First-principles data

Compound; Case; Theory; Remark; ΔE_removal at the most favorable site found, with any ligands drawn from the surface [eV]
initially unpassivated GaAs(110) with fluorine adsorbed to an areal density of 1.5 atoms/nm²; removal of one surface atom as GaF(g), 1.35 nm² cell; rev-vdW-DF2//r2SCAN+rVV10; "not checked against measurements; a rebuilt layer, which a real surface needn't reach; an upper bound"; 1.87
initially bare anatase TiO2(001), after adsorbing 5.5 HCl per nm²; removal of one surface atom as H2O(g), 1.28 nm² cell; HSE06//r2SCAN+rVV10; "not checked against measurements; a rebuilt layer, which a real surface needn't reach; an upper bound; the starting surface has a lower form"; 0.90
initially unpassivated TiN(100) with iodine adsorbed to an areal density of 11.2 atoms/nm²; removal of one surface atom as TiI4(g), 0.71 nm² cell; r2SCAN+rVV10; "not checked against measurements; a rebuilt layer, which a real surface needn't reach; an upper bound"; -0.02
structurally rearranged, initially clean (001) face of monoclinic ZrO2 that has adsorbed 11.2 HF molecules per square nanometer; removal of one surface atom as H2O(g), 1.07 nm² cell; rev-vdW-DF2//r2SCAN+rVV10; "not checked against measurements; a rebuilt layer, which a real surface needn't reach; an upper bound"; 0.84
AlN(10-10) terminated by one OH per top Al and one H per top N, loaded with 6.5 HCl/nm²; removal of one surface atom as AlCl3(g), 0.93 nm² cell; rev-vdW-DF2//r2SCAN+rVV10; "not checked against measurements; a rebuilt layer, which a real surface needn't reach; an upper bound; the starting surface has a lower form"; 3.36
I/Ge(100), coverage 4.7 I nm⁻², adsorbed on the clean p(2×2) buckled-dimer reconstruction; removal of one surface atom as GeI(g), 1.28 nm² cell; HSE06//r2SCAN+rVV10; "not checked against measurements; an upper bound"; 4.32
clean Ir(111) surface after uptake of 3.9 O atoms/nm²; removal of one surface atom as IrO2(g), 0.76 nm² cell; RPBE//r2SCAN+rVV10; "not checked against measurements; an upper bound"; 5.08
restructured C54 TiSi2(001) with 23.0 F nm⁻² adsorbed on the initially bare surface; removal of one surface atom as SiF4(g), 1.57 nm² cell; r2SCAN+rVV10; "not checked against measurements; a rebuilt layer, which a real surface needn't reach; an upper bound; its electronic state is in doubt; r2SCAN+rVV10's magnetism here may be an artefact"; 0.93
silicon (111) surface, initially bare with a (2×2) adatom and rest-atom structure, with 10.4 × 10¹⁴ I atoms/cm² adsorbed; removal of one surface atom as SiI3(g), 1.53 nm² cell; RPBE//r2SCAN+rVV10; "not checked against measurements; a rebuilt layer, which a real surface needn't reach; an upper bound"; -0.18
initially clean α-Al2O3(1-102) after 1:2 replacement of oxygen by fluorine (8.2 O nm⁻² replaced); removal of one surface atom as AlF3(g), 1.22 nm² cell; rev-vdW-DF2//r2SCAN+rVV10; "not checked against measurements; a rebuilt layer, which a real surface needn't reach; an upper bound"; 3.46
SrO-terminated, hydroxylated and reconstructed tetragonal SrTiO3(001) surface with two-Sr-bridging OH and lattice OH, after exchanging 5.0 OH per nm² for F; removal of one surface atom as SrF2(g), 1.21 nm² cell; rev-vdW-DF2//r2SCAN+rVV10; "not checked against measurements; an upper bound"; 3.83
initially bare ZrN(100), after adsorbing 19.1 Cl per nm²; removal of one surface atom as ZrCl4(g), 0.84 nm² cell; r2SCAN+rVV10; "not checked against measurements; a rebuilt layer, which a real surface needn't reach; an upper bound; its electronic state is in doubt; the slab may be too thin"; 8.31